When the neutral V_Al defect in triclinic Al2Si4O10(O2) in P-1 (Al-rich regime) is calculated with r²SCAN+rVV10, the formation energy is 11.31 eV.
We ran hybrid DFT (HSE06) on a neutral S vacancy in zinc-blende CdS in F-43m (S-rich) and found that its formation energy is 3.17 eV.
We ran DFT (r2SCAN) on the neutral V_In defect in beta-InSe (In-rich regime) and found that its formation energy is 2.77 eV.
When a neutral N vacancy in Ti5Sb3N in P63/mcm (N-rich) is calculated with DFT (r2SCAN), the formation energy is 2.58 eV.
We ran DFT (r2SCAN) on the neutral V_O defect in rhombohedral AlCrO3 in R-3 (O-rich regime) and found that its formation energy is 6.05 eV.
When a neutral Hg vacancy in HgCd2S3 in Cc (Hg-rich) is calculated with DFT (r2SCAN), the formation energy is 2.74 eV.
We ran DFT (r2SCAN) on the neutral V_Ni defect in orthorhombic NaZrNi in Cmcm (Ni-rich regime) and found that its formation energy is 1.62 eV.
When the neutral V_Mg defect in tetragonal NaMgSb in P4/nmm (Mg-rich regime) is calculated with r²SCAN+rVV10, the formation energy is 2.66 eV.
When the neutral V_S defect in monoclinic In3Se2S2 in C2/m (S-rich regime) is calculated with DFT (r2SCAN), the formation energy is 2.01 eV.
When the neutral V_S defect in tetragonal Ag2MgSiS4 in I-42m (S-rich regime) is calculated with DFT (r2SCAN), the formation energy is 2.64 eV.
We ran DFT (r2SCAN) on a neutral Al vacancy in Al2GeTe in I-42d (Al-rich) and found that its formation energy is 2.40 eV.
We ran r²SCAN+rVV10 on the neutral V_La defect in tetragonal TlLa5Se8 in I-4 (La-rich regime) and found that its formation energy is 7.21 eV.
When the neutral V_Rh defect in tetragonal Ti4Rh3 in I4/mmm (Rh-rich regime) is calculated with DFT (r2SCAN), the formation energy is 1.87 eV.
We ran hybrid DFT (HSE06) on the neutral V_O defect in trigonal ordered Mg0.5Zn0.5O in P3m1 (O-rich regime) and found that its formation energy is 4.50 eV.
When the neutral V_O defect in tetragonal K4Ta3O10 in I4/mmm (O-rich regime) is calculated with DFT (r2SCAN), the formation energy is -0.41 eV.
We ran DFT (r2SCAN) on a neutral Al vacancy in Rh2Al5 in P63/mmc (Al-rich) and found that its formation energy is 2.00 eV.
We ran r²SCAN+rVV10 on the neutral V_Cd defect in tetragonal AgCdAlTe3 in I-42d (Cd-rich regime) and found that its formation energy is 2.25 eV.
When the neutral V_Sr defect in orthorhombic Sr2Pt2Sn in Fdd2 (Sr-rich regime) is calculated with DFT (r2SCAN), the formation energy is 2.17 eV.
We ran DFT (r2SCAN) on the neutral Vac_N defect in cubic Ti7VN8 in Fm-3m (N-rich regime) and found that its formation energy is 2.96 eV.
When the neutral V_N defect in monoclinic Sc6CN2 in C2/m (N-rich regime) is calculated with DFT (r2SCAN), the formation energy is 4.95 eV.
We ran r²SCAN+rVV10 on the neutral V_In defect in monoclinic HgIn4Te2Se in P2/m (In-rich regime) and found that its formation energy is 0.50 eV.
When a neutral O vacancy in Ruddlesden-Popper Sr3Fe2O6 in I4/mmm (O-rich) is calculated with DFT (r2SCAN), the formation energy is 4.38 eV.
We ran r²SCAN+rVV10 on the neutral V_Te defect in orthorhombic CsDy2Ag3Te5 in Cmcm (Te-rich regime) and found that its formation energy is 2.19 eV.
When the neutral V_Co defect in trigonal Co2AlSi2 in P-3m1 (Co-rich regime) is calculated with DFT (r2SCAN), the formation energy is 1.11 eV.
We ran DFT (r2SCAN) on the neutral V_Cu defect in orthorhombic CuHg2GaS4 in Pmn21 (Cu-rich regime) and found that its formation energy is 0.80 eV.
We ran r²SCAN+U on the neutral V_Cr defect in trigonal TbCrTeO6 in P-31c (Cr-rich regime) and found that its formation energy is 8.92 eV.
We ran r²SCAN+rVV10 on the neutral V_Zn defect in tetragonal ZnIn2SnAs4 in I-42m (Zn-rich regime) and found that its formation energy is 2.36 eV.
We ran DFT (r2SCAN) on the neutral V_O defect in hexagonal Ti2AlO in P63/mmc (O-rich regime) and found that its formation energy is 5.58 eV.
We ran DFT (r2SCAN) on the neutral V_Zn defect in cubic TiPtZn2 in F-43m (Zn-rich regime) and found that its formation energy is 0.33 eV.
When the neutral V_O defect in triclinic InWO4 in P-1 (O-rich regime) is calculated with DFT (r2SCAN), the formation energy is 4.49 eV.
When a neutral Ti vacancy in Ti8O13 in R-3 (Ti-rich) is calculated with r²SCAN+rVV10, the formation energy is 2.50 eV.
We ran r²SCAN+rVV10 on the neutral V_Cd defect in orthorhombic HgCdTeS in Pna21 (Cd-rich regime) and found that its formation energy is 2.71 eV.